{"formula": "LuB2C2", "sg": "P4/mbm", "case": "(101) surface, ending in half a plane of Lu over BC", "xc": "r2SCAN", "work function [eV]": 3.11}
{"formula": "Al3Mn2 (110) surface", "sg": "No. 213", "case": "Al-terminated, with 2 Al beneath", "xc": "r2SCAN", "work function [eV]": 4.24}
{"formula": "Ga2In5Mg5 (001) surface", "sg": "No. 12", "case": "Mg2In-terminated, with InGa2 beneath", "xc": "r2SCAN", "work function [eV]": 3.89}
{"formula": "L12 FePd3", "sg": "Pm-3m", "case": "(110) surface, ending in 2 Pd over FePd", "xc": "r2SCAN", "work function [eV]": 4.41}
{"formula": "Ta3TiN4 (221) surface", "sg": "No. 221", "case": "TiTaN2-terminated, with Ta2N2 beneath", "xc": "r2SCAN", "work function [eV]": 4.50}
{"formula": "CoNbB2 (100) surface", "sg": "No. 62", "case": "terminated by 0.5 Co (out of 2 Co), with Nb, B, B, B, B, Nb, 2 Co and Nb beneath", "xc": "r2SCAN", "work function [eV]": 4.25}
{"formula": "Ga4YLi (10-11) surface", "sg": "No. 187", "case": "terminated by half a plane of Li, with Ga beneath", "xc": "r2SCAN", "work function [eV]": 3.78}
{"formula": "LiMgPdSn-type GaCoFeCr (111) surface", "case": "terminated by half a plane of Fe, with Cr beneath", "xc": "r2SCAN", "work function [eV]": 4.02}
{"formula": "Ga3Rh4Co (011) surface", "sg": "No. 47", "case": "CoRh-terminated, with RhGa beneath", "xc": "r2SCAN", "work function [eV]": 4.19}
{"formula": "ZnAg2Ca3 (001) surface", "sg": "No. 123", "case": "Ca-terminated, with Zn beneath", "xc": "r2SCAN", "work function [eV]": 3.05}
{"formula": "AgMg2Sc2 (103) surface", "sg": "No. 139", "case": "Sc-terminated, with Mg beneath", "xc": "r2SCAN", "work function [eV]": 3.60}
{"formula": "AgPdSrGe2 (112) surface", "sg": "No. 119", "case": "Ge-terminated, with SrPdAg beneath", "xc": "r2SCAN", "work function [eV]": 3.93}